TaSe2, 2D form, -1% uniaxial strain in its plane, at right angles to a shortest lattice vector; WC; work function 5.41 eV